* HCO(ads) on Ir(100): rev-vdW-DF2 shortest C–Ir bond length between adsorbate and surface 2.07 Å, shortest O–Ir bond length between adsorbate and surface 2.14 Å, C-H bond length of the adsorbed species 1.10 Å, C-O bond length of the adsorbed species 1.40 Å